DFT results

trigonal Cd₂SrSb₂(11-20) surface (P-3m1), 9.4 Å thin film
functional: PET-MAD-S 1.6 (machine-learned potential)
surface formation energy: 0.6 J/m2

orthorhombic ordered Mg₀.₅Zn₀.₅O(1 0 0) surface (Pmn2₁), 6.5 Å thin film
functional: GGA-PBE
remark: doubtful: it includes the strain energy of another functional's geometry
surface formation energy: 1.3 J/m2

tetragonal Ag₂Li₃(1 1 0) surface (P4/mmm), 4.5 Å thin film
functional: PET-OMAD-S (machine-learned potential)
surface formation energy: 0.6 J/m2

trigonal YLaO₃(11-20) surface (P3m1), 3.8 Å thin film
functional: SevenNet-l3i5+D3(BJ) (machine-learned potential)
surface formation energy: 1.1 J/m2

cubic CdNa₂Si(1 1 0) surface (F-43m), 4.9 Å thin film
functional: GGA-PBE
surface formation energy: 0.2 J/m2

cubic NiSi₂(1 1 0) surface (Fm-3m), 7.6 Å thin film
functional: GGA-PBE
remark: doubtful: it includes the strain energy of another functional's geometry
surface formation energy: 1.1 J/m2

trigonal Al₃Pt₂(10-10) surface (P-3m1), 7.3 Å thin film
functional: GGA-PBE
surface formation energy: 1.8 J/m2

NbP (P-6m2), (11-20) surface, 8.2 Å film
functional: GGA-PBEsol
surface formation energy: 2.6 J/m2

akimotoite (MgSiO₃) (R-3), (11-20) slab, 7.1 Å thin film
functional: LDA
surface formation energy: 1.8 J/m2

orthorhombic FeB₄(0 1 0) surface, 10.5 Å thin film
functional: LDA
remark: doubtful
surface formation energy: 4.1 J/m2

hexagonal FeCo(11-20) surface (P-6m2), 8.6 Å thin film
functional: MACE-MPA-0 (machine-learned potential)
surface formation energy: 2.3 J/m2

orthorhombic ordered TaAs₀.₅P₀.₅(1 0 0) surface (Imm2), 5.0 Å thin film
functional: GGA-PBEsol
surface formation energy: 2.7 J/m2

Pd2Si (P-62m), (10-10) surface, 5.6 Å film
functional: r²SCAN
remark: doubtful: it includes the strain energy of another functional's geometry
surface formation energy: 1.6 J/m2

beta-HgS(1 1 0) surface, 4.2 Å thin film
functional: PBEsol+D3(BJ)
remark: doubtful: it includes the strain energy of another functional's geometry
surface formation energy: 0.4 J/m2

beta-Y₂Si₂O₇(1 1 0) surface, 5.4 Å thin film
functional: GGA-PBEsol
surface formation energy: 1.1 J/m2

marcasite FeS₂(0 1 0) surface, 5.4 Å thin film
functional: GGA-PBE
remark: doubtful
surface formation energy: 1.2 J/m2

rock-salt ScN (Fm-3m), (001) surface, 13.5 Å film
functional: r²SCAN
remark: doubtful: it includes the strain energy of another functional's geometry
surface formation energy: 1.3 J/m2

β-BaZn2As2 (I4/mmm), (101) surface, 11.7 Å film
functional: PET-MAD-S 1.6 (machine-learned potential)
surface formation energy: 0.6 J/m2

rhombohedral PbSnGe₂(11-20) surface (R3m), 6.7 Å thin film
functional: LDA
surface formation energy: 0.8 J/m2

rhombohedral NbTiC₂(10-10) surface (R-3m), 3.6 Å thin film
functional: r2SCAN+rVV10
remark: doubtful: it includes the strain energy of another functional's geometry
surface formation energy: 3.2 J/m2

tetragonal HfO₂(1 0 0) surface (P4₂/nmc), 3.6 Å thin film
functional: GGA-PBE
surface formation energy: 0.9 J/m2

orthorhombic Sc₂Se₃(0 1 0) surface (Pnma), 7.6 Å thin film
functional: GGA-PBE
surface formation energy: 0.3 J/m2

tetragonal MoBaS₄(0 0 1) surface (I4₁/a), 16.2 Å thin film
functional: PET-OMat-S (machine-learned potential)
surface formation energy: 0.1 J/m2

Pd2Au3 (C2/m), (100) surface, 8.1 Å film
functional: EAM (force field)
surface formation energy: 1.3 J/m2